Formula; Symmetry; System; Method; Remark; Result
monoclinic HfO2; P21/c; interstitial Ti, net spin 0 μB at charge +2 and 1 μB at charge +1; r2SCAN; "the spin is unsure; a lower electronic state was found; such barriers missed their lab check, and real ones can be far lower"; Marcus capture barrier (electron capture at charge +2) 0.07 eV
gallium nitride GaN; -; gallium vacancy (V_Ga), net spin moment: 3 μB for charge 0, 2 μB for charge -1; HSE06; "the spin is unsure; the carrier changes its orbital on the way; such barriers missed their lab check, and real ones can be far lower"; "Marcus capture barrier (electron capture at charge 0) 0.79 eV; Marcus capture barrier (hole capture at charge -1) 0.40 eV"
Si; -; substitutional gold atom adjacent to a substitutional aluminum atom (Au_Si–Al_Si), net spin moment: 2 μB for charge 0, 1 μB for charge -1; HSE06; "the spin is unsure; such barriers missed their lab check, and real ones can be far lower"; "Marcus capture barrier (electron capture at charge 0) 0.32 eV; Marcus capture barrier (hole capture at charge -1) 0.34 eV"
4H-SiC; P63mc; vacancy of Si next to a vacancy of Si, on the hexagonal site of Si and the quasi-cubic site of Si, net spin 6 μB at charge -2 and 5 μB at charge -3, in a metastable form at charge -2 and -3; DD-r2SCAN; "the same atoms are lower as another defect; the pair isn't bound at some charges; such barriers missed their lab check, and real ones can be far lower"; Marcus capture barrier (electron capture at charge -2) 0.07 eV
alpha-Al₂O₃; -; phosphorus dopant on an aluminum site (P_Al), net spin moment: 0 μB for charge -2, 1 μB for charge -3; r2SCAN; "one charge is never the lowest (negative U); from an extrapolated curve; such barriers missed their lab check, and real ones can be far lower"; "Marcus capture barrier (electron capture at charge -2) 0.25 eV; Marcus capture barrier (hole capture at charge -3) 2.05 eV"